## clean TiN(100) vs. a-SiO2 with 4.1 OH/nm², initial uptake of bis(tert-butylimido)bis(dimethylamido)molybdenum after the inhibitor bis(dimethylamino)dimethylsilane (100 Pa; a full layer wherever it stays), precursor at 10 Pa
transition-state theory on r²SCAN+rVV10 (no better than guessing on published processes) results
remark: this method missed its lab check on sticking probabilities; first steps on ideal surfaces, not a film's selectivity; one patch of a glass that a learned potential made; the limits are for a further step that takes 1 s or no time; the slab has a lower form; this approach missed its lab check on selectivity; uptake on SiO2 is rough; uptake on TiN(100) may be too low
lower limit of log10 of the uptake rate on TiN(100) over that on SiO2 at 150 °C: -7.4
lower limit of log10 of the uptake rate on TiN(100) over that on SiO2 at 250 °C: -8.1
upper estimate of the log10 relative uptake rate, TiN (100) versus SiO2, at 150 °C: -4.9
upper estimate of the log10 relative uptake rate, TiN (100) versus SiO2, at 250 °C: -3.8